{"compound": "gaseous ZrCl2(OMe)⁻", "system": "singlet, anion of: dichloro(methoxo)zirconium", "method": "PBE0-D3(BJ)//ωB97X-D3(BJ)", "ΔE_elec(triplet − singlet) [eV]": 0.09}
{"compound": "W", "space_group": "Im-3m", "system": "F(i)", "method": "RPBE + defect scattering theory", "remark": "spin-orbit coupling would change it", "Δρ0/c in the dilute limit [μΩ cm per at.%]": 10.0}